Computed values

Task: estimate the r2SCAN result for trigonal Ag4 Mg2 Sc3 (P3̄m1, trigonal).
Answer: average QTAIM atomic volume of Sc 13.5 Å^3, average QTAIM atomic volume of Mg 7.0 Å^3 and average QTAIM atomic volume of Ag 30.5 Å^3

Q: What does r²SCAN+rVV10 give for rhombohedral Mn1 Te3 Ti1 (R3̄, rhombohedral)?
A: The average QTAIM atomic volume of Mn is 13.2 Å^3, the average QTAIM atomic volume of Ti is 11.1 Å^3 and the average QTAIM atomic volume of Te is 35.8 Å^3.